Simulation summary

* CoSr3C3N3 in P63/m, point defect Fe_Co, substituted fraction x = 1/4: Hartree-Fock (remark: doubtful) computed largest energy gap near the Fermi level 4.946 eV
* Zn3CdS2Se2 in Amm2, point defect As_S (next to 2 Cd and 2 Zn), doped with 12.5% arsenic: DD-r2SCANH (remark: doubtful: the run may have ended in a false, metastable or unconverged electronic or spin state) computed largest energy gap near the Fermi level 1.690 eV, total spin magnetic moment of the cell 0.000 Bohr magnetons, maximum local spin moment 0.000 Bohr magnetons
* In2Sb2S3Te3 in R3m, point defect Zn_In (next to 6 S), doped with 12.5% zinc: HSE06+D3(BJ) (remark: doubtful: the k-mesh, or the interpolation on it, may be too coarse) computed largest energy gap near the Fermi level 0.381 eV
* SiO2 in P6322, point defect Pb_Si, substituted fraction x = 1/12: optB88-vdW (remark: doubtful) computed largest energy gap near the Fermi level 3.111 eV [expt.: undoped SiO2 (quartz, P3121): band gap = 9.0 eV (approximate)]